| Compound | Symmetry | Method | Remark | Hole conductivity effective mass (directional harmonic mean) [m_e] |
|---|---|---|---|---|
| La2CdS4 | Fd-3m | r²SCAN | - | 0.865 |
| CsF₅FrMn | Pmmm, no. 47 | GGA-PBEsol | doubtful | 2.141 |